Calculated properties

HSE06 run on NbSbO₅ in Cc finished: calculated bandgap energy = 4.15 eV